Calculated properties

When the (010) surface of PbSO3 (P21/m) (5.4 Å film) is calculated with GGA-PBE, the EA is 2.9 eV.
When the SnGe2O6(001) surface (No. 15) (7.9 Å film) is calculated with r²SCAN, the EA is 5.9 eV.
We ran rVV10 on the (010) surface of PbSnS2 (Amm2) (6.1 Å film) and found that its EA is 4.2 eV.
When a (111) slab of cesium hexachlorogermanate (Cs2GeCl6) (about 11 Å thick) is calculated with GGA-PBE, the EA is 4.2 eV.
We ran GGA-PBE on the (11-20) surface of In2BAs3 (P3m1) (8.0 Å film) and found that its EA is 4.1 eV.
When a sheet of MoSSe (P63mc) (1 layer) is calculated with PBE+D3(BJ) (remark: doubtful), the EA is 3.6 eV.
We ran GGA-PBEsol on the ordered AlAs0.5P0.5(010) surface (No. 26) (13.6 Å film) and found that its EA is 4.1 eV.
When the ordered Hg0.5Zn0.5Se0.5Te0.5(11-20) surface (No. 156) (6.4 Å film) is calculated with r2SCAN+D4, the EA is 3.8 eV.
We ran GGA-PBEsol on the (110) facet of hafnon (hafnium silicate) (9.4 Å film) and found that its EA is 3.6 eV.
When the (11-20) surface of CuPt-ordered InGaSb2 (R3m) (8.9 Å film) is calculated with GGA-PBEsol, the EA is 4.0 eV.
We ran PW91 on a 2D sheet of Ga6Se3TeS2 (remark: doubtful) and found that its EA is 3.4 eV.
We ran PW91 on a (010) film of K2Au2GeSe4 (about 10 Å thick (on the ordered crystal's own axes)) and found that its EA is 3.6 eV.
We ran HSE06@PBE on W substituting for Mo (next to 2 S, 1 Se and 3 Te) in a sheet of Mo4SeS3Te4 (1 in 16) (remark: doubtful) and found that its EA is 4.2 eV.
We ran r²SCAN on the MgBaC2O6(11-20) surface (No. 166) (10.1 Å film) and found that its EA is 2.4 eV.
When the (11-20) surface of CsCd4P3 (R-3m) (10.9 Å film) is calculated with PBE+D3(BJ), the EA is 3.4 eV.
We ran GGA-PBEsol on the α-quartz silica(0001) surface (No. 152) (9.2 Å film) and found that its EA is 4.8 eV. Experiment gives SiO2 (amorphous) an electron affinity of 0.9 eV (300 K, approximate).